ScAl in Pm-3m, free-standing 1.07 nm thick (111) film, 11 atomic layers, both faces Al-terminated, 300 K, current along [10-1], by projection on atomic spheres
functional: r2SCAN
share of the ballistic conductance (layer 1 from the top, Al): 4.0 %
share of the ballistic conductance (layer 2 from the top, Sc): 19.1 %
share of the ballistic conductance (layer 3 from the top, Al): 1.5 %
share of the ballistic conductance (layer 4 from the top, Sc): 15.4 %
share of the ballistic conductance (layer 5 from the top, Al): 2.0 %
share of the ballistic conductance (layer 6 from the top, Sc): 16.3 %

amorphous In-Ga-Zn oxide (In:Ga:Zn = 4:1:1), O atom (bonded to 1 In and 1 Ga; to 2 In and 1 Ga without the defect; 3.92 Å from the defect) at interstitial H (charge -1; as a hydroxyl; nearest metals In at 2.6 Å, In at 2.7 Å, In at 2.7 Å, In at 3.0 Å and In at 3.1 Å)
functional: r2SCAN
remark: such values missed their lab check; a learned potential made the glass; it may ionize in a larger cell; metals trap two of the electrons, and in HSE06 such forms are almost never as stable as charge +1
quadrupole coupling C_Q of ¹⁷O: -4.57 MHz
field-gradient asymmetry η: 0.86

zinc-blende gallium monophosphide, Hᵢ-V_Ga, charge 0, spin 1, about C3v symmetry, nucleus: P with 3 Ga at 2.34 to 2.36 Å, with the most spin, mean of 3 alike
functional: PBEsol on HSE06 geometries
remark: the isotropic part lacks core polarization; in a test radical the isotropic part was over 25% off the all-electron value
isotropic ³¹P hyperfine coupling a: 158 MHz
axial ³¹P hyperfine coupling b (A∥ = a + 2b): 55.1 MHz

α-cristobalite SiO2(101) with 4.9 single silanols per nm², band of the antisymmetric C-H stretch of CH3 bonded to N (the higher in wavenumber of 2 such; 2 modes per cell) at the reacting site after the step O-Mo(NMe2)3* → O-MoH(NMe2)2* + MeN=CH2 (earlier: Mo(NMe2)4 binds at O-H and loses NMe2 as HNMe2), 1.6 nm² cell
functional: r2SCAN+rVV10
remark: such values missed their lab check in r2SCAN+rVV10; the product may have lower forms
harmonic wavenumber (intensity-weighted mean): 3127 cm-1
anharmonic wavenumber (Morse estimate): 2999 cm-1
harmonic wavenumber with D in place of H: 2316 cm-1

Al(111)/Al₀.₆₇Sc₀.₃₃N(0001)/W(110) capacitor, listed top to bottom, with wurtzite Al₀.₆₇Sc₀.₃₃N, short-circuited, 8 cation planes thick, ordered alloy with zigzag chains of the rarer cation, bcc W and fcc Al strained to fit the film, abrupt single-domain model, at the top electrode
functional: PBEsol on r2SCAN+rVV10 geometries
remark: the same calculation in r2SCAN+rVV10 missed its lab check; an electrode reconstructed; includes any change in the interface's bonding
change in the electron barrier on polarization switching (pointing away from the electrode minus toward it): -0.08 eV

amorphous Si₃N₄ surface terminated with 4.3 NH₂ and 4.3 NH per nm², etch step (*N)SiF3 + H2O(g) → *NH + SiF3(OH)(g) (H2O breaking the last Si-N back bond; once the site has reacted with 2 HF), reaction site: Si, initial bonds to F: 1.58, 1.58 and 1.58 Å, to N: 1.67 Å, bond broken: 1.67 Å, cell area: 1.16 nm²
functional: r2SCAN+rVV10
remark: one patch of a glass that a learned potential made; one site of one small amorphous model; the surface is metastable, as it has a lower form
highest occupied level of the slab (before the step, relative to vacuum): -5.13 eV
lowest unoccupied level of the slab (before the step, relative to vacuum): -1.17 eV

Mo (molybdenum) in No. 229, Mg_Mo-O_i pair, 108-site cell, d_pair = 1.84 Å, 4 host neighbors in common, CN(O–Mo) = 5
functional: PBEsol on rescaled r2SCAN geometries
remark: not checked against measurements; the interaction reaches far, so further shells and periodic images may matter
binding energy (positive if they attract): 1.186 eV

amorphous As2Se3, reaction As-As + HCl → As-Cl + H-As of one molecule with one As-As bond, at one 2.5 Å bond picked as typical, with the attacked As bonded to 2 Se and 1 As, and the leaving As to 2 Se and 1 As at angles of 89° and 101° to the bond
functional: r2SCAN+rVV10
remark: barely checked against measurements; a learned potential made the glass; probably about 0.2 eV too low, to judge by coupled cluster on molecules; the highest of 2 saddles
transition-state energy (relative to the free gas and the empty glass): 1.07 eV
activation barrier (from the molecule's lowest state beside the bond): 0.87 eV

Y,W-codoped polar orthorhombic ZrO₂ (Pca2₁) with 12.5% Y and 6.25% W on the cation sites, cell relaxed to zero stress, single Zr₂₆Y₄W₂O₆₄ SQS, all units switched together through Pbcm, oxygen penetrating the cation planes
functional: r2SCAN
remark: the same calculation in r2SCAN+rVV10 missed its lab check; real films switch at far lower fields
intrinsic coercive field from the path's steepest slope (forward): 16.2 MV/cm
intrinsic coercive field from the path's steepest slope (backward): 18.3 MV/cm

hydroxylated anatase TiO₂(001) surface (4.7 terminal OH/nm²), C atom (in C5H9N2, which has no bond to the surface; bonded to H and 2 N) of reacted 1,3-dimethylimidazol-2-ylidene (turned into C5H9N2 (with H from the slab, with no bond to the surface)), adsorbate coverage of 0.78 per nm²
functional: r2SCAN+rVV10
remark: the real surface's full reconstruction is left out; other products may be lower
bond length C-H: 1.08 Å
bond length C-N: 1.33 Å
height above the adsorbate-free surface's top heavy atom: 1.8 Å

h-BN in P63/mmc, Si on B's site next to Si on B's site, at the measured lattice, charge 0
functional: r2SCAN
Bader charge of N (one atom 0.9 Å from the defect's centre): -2.29 e
Bader charge of N (one atom 2.0 Å from the defect's centre): -2.26 e
Bader charge of N (one atom 2.1 Å from the defect's centre): -2.25 e
Bader charge of B (one atom 2.2 Å from the defect's centre): 2.23 e
Bader charge of N (one atom 2.7 Å from the defect's centre): -2.25 e
Bader charge of N (one atom 2.8 Å from the defect's centre): -2.24 e

initially clean ZrN(100) after adsorption of 7.2 H atoms per nm², removal of one surface atom as NH3(g), 0.84 nm² surface cell
functional: r2SCAN+rVV10
remark: not checked against measurements; a rebuilt layer, which a real surface needn't reach; an upper bound
removal energy (at the easiest site found, with any ligands taken from the surface): 3.26 eV